First-principles data

According to r2SCAN, F on O's site in monoclinic ZrO2 (P21/c) (charge +1, on the O site with 3 Zr at 2.05 to 2.16 Å, atom: Zr with 6 O at 2.05 to 2.24 Å and 1 F at 2.20 Å, 2.2 Å from the defect) has a net Bader charge on Zr in the ground state of 2.68 e and a change in Zr Bader charge relative to the perfect crystal of 0.02 e.